First-principles data

Task: estimate the r2SCAN meta-GGA result for MnN [I4/mmm].
Answer: elastic shear modulus 79 GPa and Young modulus 196 GPa

Q: What does derived from HSE06, and from the study of doping limits (r²SCAN, against HSE06's band edges) give for AlSi29C29N [Cm, no. 8]?
A: The separation of the n-type and p-type Fermi-level pinning energies is 1.62 eV.

Task: estimate the r2SCAN meta-GGA result for Al6Co8Y9Lu [Pm, no. 6].
Answer: density 5.70 g/cm3, energy relative to competing phases 84 meV atom⁻¹, E_coh per atom 4.44 eV per atom and total density of states (TDOS) at EF 0.60 per eV per atom

Task: estimate the r2SCAN meta-GGA result for the (100) surface of ScMgCu4 [F-43m].
Answer: surface energy γ 1.62 J/m^2

Task: estimate the r2SCAN meta-GGA result for the Ti5Si4(110) surface [P41212, no. 92].
Answer: fluorine adsorption energy calculated with the r²SCAN functional -2.63 eV

Task: estimate the r²SCAN+rVV10 result for Sr3TlNaO4 [R-3m, no. 166].
Answer: compression modulus 61 GPa

Task: estimate the r2SCAN meta-GGA result for Ga12Ba32O [P1, no. 1].
Answer: elastic shear modulus 8 GPa and Young modulus 19 GPa

Task: estimate the r²SCANh result for Ag24CAs7HS31 [Cm, no. 8].
Answer: calculated electronic band gap 1.41 eV